## monoclinic hafnium oxide (P21/c), Sn(Hf)–Mg(Hf) center, charge -1, spin 1/2, about C1 symmetry, nucleus: O with 2 Hf at 1.97 to 2.06 Å and 1 Mg at 2.01 Å, 2.77 Å from the atom with the most spin
r²SCAN on HSE06 geometries results
remark: this charge is never the stable one; in a test radical the isotropic part was over 25% off the all-electron value
¹⁷O A_iso: -6.35 MHz
uniaxial hyperfine constant b of the oxygen-17 nucleus (A∥ = a + 2b): -5.50 MHz

## monoclinic zirconia, Ti(Zr)–Ge(Zr) center, charge +1, spin 1/2, about C1 symmetry, nucleus: O with 1 Ti at 2.02 Å, 2 Zr at 2.23 to 2.35 Å and 1 O at 2.30 Å, with the most spin
HSE06 results
remark: a lower, rearranged state exists
¹⁷O A_iso: -61.6 MHz
uniaxial hyperfine constant b of the oxygen-17 nucleus (A∥ = a + 2b): -111 MHz
¹⁷O C_Q: -10.9 MHz
electric field gradient asymmetry parameter: 0.22
atomic spin population (Voronoi partitioning): 0.718 electrons
l = 0 projected spin population in the atom's PAW sphere: 0.013 electrons